Compound & Space group & Functional & Electron effective mass [mₑ] \\
\hline
GaInFeO4 & Imma & r²SCAN+U & 0.29 \\
RhSb2 & P21/c & HSE06+SOC & 0.42 \\
MoK2OS3 & Pnma & r²SCAN+rVV10 & 1.30 \\
Ac2BaH8 & Immm & DFT (r2SCAN) & 1.10 \\
UIn2Br4F2 & C2/m & r²SCAN+rVV10 & 30.00 \\
ordered Cs0.5Rb0.5YSe2 & P-6m2 & r²SCAN+rVV10 & 0.53 \\
TiPtS4 & P2/m & r²SCAN+rVV10 & 0.79 \\
GaKH2 & Pnma & DFT (r2SCAN) & 0.27 \\
Tb3CuSnSe7 & P63 & DFT (r2SCAN) & 0.55 \\
SrHgF4 & P4/mmm & DFT (r2SCAN) & 0.54 \\
EuK4P2S8 & Ibam & r²SCAN+rVV10 & 4.80 \\
Fe3O10P2 & P21/c & r²SCAN+U & 20.00 \\